Simulation summary

| crystal | case | method | remark | Bader charge of Ru (ground state) [e] | Bader charge of Ru (with the core hole, counting its charge) [e] |
|---|---|---|---|---|---|
| clean (0001) surface of ruthenium | surface Ru atom (bonded to H and 9 Ru, and to C of the adsorbate; level with the adsorbate-free surface's top heavy atom; one of 2 alike) beside intact adsorbed Pt(MeCp)Me3, coverage 0.99 per nm² | r2SCAN on r2SCAN+rVV10 geometries | partly dissociated, with a bond stretched by over 18%; at best metastable, as a reacted form is lower | 0.02 | -0.26 |